Simulation summary

According to rev-vdW-DF2, HI adsorbed on Al-terminated D023-ZrAl$_3$(110) (remark: some starts fell apart, so it may be short-lived) has an intra-adsorbate I–H bond length of 1.75 Å.